Simulation summary

LaLiO6Ta2 (space group P4/mmm, no. 123) / DFT-r2SCAN / D(E) averaged from about 0.2 eV below to about 0.2 eV above E_F: 0.272 states/eV per atom
MgPtScSi (space group P63mc, no. 186), ε_[1-100] = -1.5%, uniaxial / DFT-PBEsol / D(E) averaged from about 0.2 eV below to about 0.2 eV above E_F: 0.309 states/eV per atom / strain energy E_s: 2.275 meV per atom / uniaxial stress (tension positive): -2.778 GPa